Within r²SCAN, orthorhombic SiTaTi [No. 69] (substrate: TiN(111)) is found to have an epitaxial strain on TiN(111) (best simple match) of 3.8 % and a minimum matching area on TiN(111) within 2% lattice mismatch of 116 Å². Within r²SCAN+rVV10, a NbP(101)/InGaAs₂(100) [zincblende (110)] junction (remark: this method failed a lab check: work of separation) is found to have a W_sep of 1.72 J m-2. trigonal Al₄Fe₇Ga [No. 164] was studied in r²SCAN, where its theoretical density equals 6.27 g cm⁻³, its formation energy ΔEcp relative to the most competing phases equals 48 meV per atom, its atomisation energy per atom equals 4.33 eV per atom and its DOS at the Fermi level equals 0.66 per eV per atom. a Na(110)/GdAlO₃(100) junction was studied in r²SCAN+rVV10, where its shortest interatomic distance across the interface equals 2.37 Å and its interfacial dipole shift equals 0.0712 eV. Within r²SCAN+rVV10, P-3m1 Co2AlSi2(11-20) on P21/c ZrO2(11-1) is found to have a shortest interatomic distance across the interface of 1.77 Å and an interfacial dipole shift of 1.06 eV. bilayer PdPS was studied in r²SCAN+rVV10, where its interfacial normal stiffness equals 81.6 GPa/nm, its shear stiffness per unit area equals 14.9 GPa/nm and its interlayer distance between facing atomic planes equals 2.60 Å. Within r²SCAN+rVV10, a SiC(110) [F-43m]/ScN(100) junction, fit 2 is found to have a W_sep of 2.39 J m-2, a shortest interatomic distance across the interface of 1.88 Å and an interfacial dipole shift of 2.59 eV. Within r²SCAN+rVV10, a PtSe₂(0001)/Li₂ZrF₆(10-11) junction is found to have a shortest interatomic distance across the interface of 2.92 Å and an interfacial dipole shift of 0.0340 eV.